- rutile SnO2, Fe replacing Sn (Fe_Sn), charge 0, spin 2, about D2h symmetry: HSE06 total iron spin population 3.76 electrons, total oxygen spin population 0.20 electrons, total tin spin population 0.04 electrons
- Si, substitutional Fe dopant (Fe_Si), q = +1, S = 3/2, approximate Cs symmetry: HSE06 (remark: not fully relaxed; may be spin-contaminated; not a gapped ground state in this method; sensitive to the k-mesh) total iron spin population 3.07 electrons, total silicon spin population -0.07 electrons
- HfZrO4 (Pc), Fe on Hf's site, polar orthorhombic phase, Hf and Zr in alternate (001) planes, charge 0, spin 3, about C1 symmetry: DD-PBE0 on HSE06 geometries (remark: a lower, rearranged state exists) total iron spin population 4.26 electrons, total hafnium spin population 0.00 electrons, total oxygen spin population 1.73 electrons, total zirconium spin population 0.01 electrons
- monoclinic HfO2 (P21/c), Fe on Hf's site, charge 0, spin 2, about C1 symmetry: PBEsol on HSE06 geometries (remark: the ground state is unsure) total iron spin population 3.29 electrons, total hafnium spin population 0.05 electrons, total oxygen spin population 0.65 electrons
- GaN (gallium nitride), pair made of Fe replacing Ga and a N vacancy defect (Fe_Ga–Vac_N), charge state +3, total spin 5/2, approximate point group C3v: DD-PBE0 on HSE06 geometries total iron spin population 4.00 electrons, total gallium spin population 0.12 electrons, total nitrogen spin population 0.88 electrons
- alpha-quartz SiO2 (P3221), Fe on Si's site, charge -1, spin 5/2, about C2 symmetry: r2SCAN on HSE06 geometries total iron spin population 4.15 electrons, total oxygen spin population 0.78 electrons, total silicon spin population 0.07 electrons
- β-Si3N4, Fe interstitial (Fe_i), q = +1, S = 3/2, approximately S6 symmetry: PBEsol on HSE06 geometries total iron spin population 2.88 electrons, total nitrogen spin population 0.16 electrons, total silicon spin population -0.04 electrons
- monoclinic Ga2O3, pair made of Fe replacing Ga and a H interstitial (Fe_Ga–H_i), +1 charge state, spin-5/2, at the Ga site with 6 O neighbors at an average distance of 2.00 Å, near-Cs symmetry: PBEsol on HSE06 geometries total iron spin population 4.04 electrons, total gallium spin population 0.06 electrons, total hydrogen spin population 0.00 electrons, total oxygen spin population 0.90 electrons